Crystal	Case	Method	Remark	Result
C-type O3Y2	O-site vacancy (V(O)), charge +1, spin 1/2, about C1 symmetry, nucleus: O with 4 Y at 2.17 to 2.35 Å, 6.23 Å from the atom with the most spin	r²SCAN on HSE06 geometries	in a test radical the isotropic part was over 25% off the all-electron value	Fermi contact hyperfine coupling a_iso of ¹⁷O -8.81 MHz; ¹⁷O dipolar hyperfine coupling T (A∥ = a_iso + 2T) -1.46 MHz
methylated amorphous SiO2 (a model of SiOCH), with 2.8 Si-CH3 and 1.4 OH per nm²	reaction AsH3 → AsH2* + H* (with the H going to the surface's O, opening one of the surface's Si-O bonds), 1.45 nm² cell, gas at 10 Pa	transition-state theory on optB88-vdW//r²SCAN+rVV10	r2SCAN+rVV10 missed its lab check on sticking probabilities; a lower path may exist; one patch of a glass that a learned potential made; the product can fall back, so it assumes a further step that takes 1 s; the slab may have a lower form; with estimated vibrations	log₁₀ of the net reaction rate per surface site (s⁻¹) at 150 °C, side reactions ignored -29.5; log₁₀ of the net reaction rate per surface site (s⁻¹) at 250 °C, side reactions ignored -26.4; log₁₀ of the net reaction rate per surface site (s⁻¹) at 350 °C, side reactions ignored -24.3; log₁₀ of the net reaction rate per surface site (s⁻¹) at 450 °C, side reactions ignored -22.8
Si replacing Al at the coincidence heterointerface of Al3Sc(111) and the N-terminated (0001) face of WC-prototype TaN	energetically preferred site, 0.87 nm² of interface per solute atom, 1:4 surface cells matched at 0°, mismatch strain of -1.6% and -1.6% taken up by TaN	DFT-r2SCAN	an idealized interface, with no sites tried inside the TaN	minimum Si-Sc distance from the solute 2.72 Å; minimum Si-Al distance from the solute 2.90 Å; Voronoi polyhedral volume of the Si solute atom 16.9 Å^3
0.25 ML O(fcc)/Ir(111)-(2×2)	surface O atom (bonded to 2 Si of the adsorbate; 1.3 Å above the adsorbate-free surface's top heavy atom) beside reacted Si2H6 (split into HOSi (with O from the slab, on Ir), 4 × H (on Ir) and SiH (on Ir and O)), adsorbed at a surface density of 0.98 × 10¹⁴ per cm²	r²SCAN+rVV10	other products may be lower	oxygen–silicon bond distance to the adsorbate 1.68 Å
Ag(111) slab, initially bare, with Cl surface coverage of 6.9 atoms per square nanometre	surface area of 0.86 nm² per cell	r²SCAN+rVV10	this method missed its lab check on level shifts	work function 6.51 eV; ΔΦ relative to the unmodified surface 2.01 eV
gaseous GaFBr2	name: dibromofluorogallium	ωB97M-V//ωB97X-D3(BJ)	-	gallium 4s content of the orbital containing the added electron in the relaxed negative ion 37 %; bromine 4p content of the orbital containing the added electron in the relaxed negative ion 30 %; gallium 4p content of the orbital containing the added electron in the relaxed negative ion 20 %; fluorine 2p content of the orbital containing the added electron in the relaxed negative ion 6 %; proportion of the additional electron's orbital in the relaxed negative ion not described by the free atoms' occupied shells 8 %; r_rms (added-electron orbital, anion at its optimized geometry) 2.1 Å
interstitial Cu in low-density vitreous SiO2	defect charge +1, ensemble average over cells	HSE06 on r²SCAN geometries	not checked against measurements; the glass is a bond-switching model	migration barrier over 10 Å from the lowest-energy site 0.81 eV
Al0.67Sc0.33N (wurtzite), Gd content 4.17% of cation sites	zero stress, single Al30Sc16Gd2N48 SQS, monodomain state	DFT (LDA)	the same calculation in r2SCAN+rVV10 missed its lab check	piezo coefficient d33 37.0 pm/V; piezo coefficient d31 -13.2 pm/V; piezo coefficient d15 -2.7 pm/V; piezoelectric strain coefficient d33,f of a laterally clamped film, along c 16.44 pm/V